DFT results

compound  system  method  remark  result
non-crystalline InGaZnO4 formed by cooling at 270 kelvin per picosecond  In atom (bonded to 5 O; to 6 O without the defect; 2.70 Å from the defect) at interstitial H (charge +1; as a hydroxyl; nearest metals Zn at 2.4 Å, Zn at 2.5 Å, Zn at 2.6 Å, Ga at 2.6 Å and In at 2.6 Å)  LAK on r2SCAN geometries  such values missed their lab check, which had only other elements; a learned potential made the glass  C_Q(¹¹⁵In) -208 MHz
amorphous phase of In-Ga-Zn-O with 3:1:1 cation stoichiometry  In atom (bonded to 5 O and 1 H; to 6 O without the defect; 2.22 Å from the defect) at an O vacancy holding one H (charge +1; as H on metal; the missing O was bonded to 3 In; nearest metals In at 2.0 Å, In at 2.1 Å, In at 2.2 Å, In at 3.2 Å and Ga at 3.6 Å)  LAK on r2SCAN geometries  such values missed their lab check, which had only other elements; a learned potential made the glass  C_Q(¹¹⁵In) -340 MHz
amorphous phase of In-Ga-Zn-O with 3:1:2 cation stoichiometry  In atom (bonded to 6 O at 2.06 to 2.58 Å), defect-free, quenched sample 7  HSE06 on r2SCAN geometries  such values missed their lab check, which had only other elements; a learned potential made the glass; the sign means little, as η is near 1  C_Q(¹¹⁵In) 308 MHz
amorphous phase of In-Ga-Zn-O with 2:1:1 cation stoichiometry  In atom (bonded to 5 O; 3.18 Å from the defect) at interstitial H (charge -1; as a hydroxyl; nearest metals Zn at 2.3 Å, In at 2.6 Å, In at 2.7 Å, In at 3.0 Å and In at 3.0 Å)  r²SCAN  such values missed their lab check, which had only other elements; a learned potential made the glass; it may ionize in a larger cell; metals trap two of the electrons, and in HSE06 such forms are almost never as stable as charge +1  C_Q(¹¹⁵In) 226 MHz; asymmetry ηQ of the quadrupole coupling tensor 0.58